Calculated properties

amorphous indium zinc oxide with an atomic In:Zn ratio of 1:3, Zn atom (bonded to 5 O at 2.03 to 2.24 Å), defect-free, melt-quenched sample 3
functional: r2SCAN with semicore states
remark: such values missed their lab check; a learned potential made the glass
quadrupole coupling C_Q of ⁶⁷Zn: 19.1 MHz

amorphous indium gallium zinc oxide with an atomic ratio of In:Ga:Zn = 2:1:2, Zn atom (bonded to 4 O; 2.69 Å from the defect) at an O vacancy holding two H (charge +2; as one H on metal and a hydroxyl; the missing O was bonded to 2 In and 2 Zn; nearest metals In at 2.2 Å, In at 2.6 Å, Zn at 2.7 Å, Zn at 3.0 Å and In at 3.8 Å)
functional: DFT (r2SCAN)
remark: such values missed their lab check; a learned potential made the glass; the structure isn't a minimum in HSE06; the sign means little, as η is near 1
quadrupole coupling C_Q of ⁶⁷Zn: -36.9 MHz
field-gradient asymmetry η: 0.94

low-density amorphous InGaZnO<sub>4</sub> (5.53 g/cm³), Zn atom (bonded to 4 O; 3.84 Å from the defect) at an O vacancy (charge +2; the missing O was bonded to 2 In and 1 Ga; nearest metals In at 2.1 Å, In at 2.5 Å, Ga at 2.6 Å, Ga at 3.2 Å and Zn at 3.6 Å)
functional: DFT (r2SCAN)
remark: such values missed their lab check; a learned potential made the glass; includes a lasting rearrangement of the glass; the sign means little, as η is near 1
quadrupole coupling C_Q of ⁶⁷Zn: 17.4 MHz
field-gradient asymmetry η: 0.93

amorphous indium gallium zinc oxide with an atomic ratio of In:Ga:Zn = 1:1:4, Zn atom (neighbours O at 1.97, 1.98 and 2.02 Å; H at 1.63 Å; nearest metal Zn at 2.63 Å; 1.63 Å from the defect) at an O vacancy holding two H (charge 0; as two H on metals; the missing O was bonded to 1 In and 3 Zn; nearest metals Zn at 1.9 Å, Zn at 2.1 Å, Zn at 2.3 Å, In at 2.6 Å and Zn at 3.1 Å)
functional: DFT (r2SCAN)
remark: such values missed their lab check; a learned potential made the glass
quadrupole coupling C_Q of ⁶⁷Zn: 20.2 MHz
field-gradient asymmetry η: 0.11

amorphous indium gallium zinc oxide with an atomic ratio of In:Ga:Zn = 1:3:2, Zn atom (bonded to 5 O at 1.93 to 2.16 Å), defect-free, melt-quenched sample 2
functional: r2SCAN with semicore states
remark: such values missed their lab check; a learned potential made the glass
quadrupole coupling C_Q of ⁶⁷Zn: 8.9 MHz

amorphous indium zinc oxide with an atomic In:Zn ratio of 1:5, Zn atom (bonded to 3 O; to 4 O without the defect; 1.66 Å from the defect) at an O vacancy (charge 0; the missing O was bonded to 1 In and 3 Zn; nearest metals Zn at 1.7 Å, Zn at 1.8 Å, Zn at 2.1 Å, In at 2.2 Å and Zn at 2.9 Å)
functional: HSE06 on r2SCAN geometries
remark: such values missed their lab check; a learned potential made the glass; it may ionize in a larger cell
quadrupole coupling C_Q of ⁶⁷Zn: -9.4 MHz

amorphous indium gallium zinc oxide with an atomic ratio of In:Ga:Zn = 1:1:2, Zn atom (bonded to 5 O; to 4 O without the defect; 3.93 Å from the defect) at interstitial H (charge -1; as a hydroxyl; nearest metals Zn at 2.3 Å, Zn at 2.5 Å, Zn at 2.6 Å, In at 2.9 Å and Zn at 2.9 Å)
functional: LAK on r2SCAN geometries
remark: such values missed their lab check; a learned potential made the glass; it may ionize in a larger cell; metals trap two of the electrons, and in HSE06 such forms are almost never as stable as charge +1; includes a lasting rearrangement of the glass
quadrupole coupling C_Q of ⁶⁷Zn: -16.3 MHz

amorphous indium gallium zinc oxide with an atomic ratio of In:Ga:Zn = 5:1:6, Zn atom (bonded to 4 O; 3.78 Å from the defect) at interstitial H (charge +1; as a hydroxyl; nearest metals Zn at 2.4 Å, Zn at 2.5 Å, In at 2.5 Å, Zn at 2.5 Å and Ga at 2.6 Å)
functional: LAK on r2SCAN geometries
remark: such values missed their lab check; a learned potential made the glass
quadrupole coupling C_Q of ⁶⁷Zn: -16.9 MHz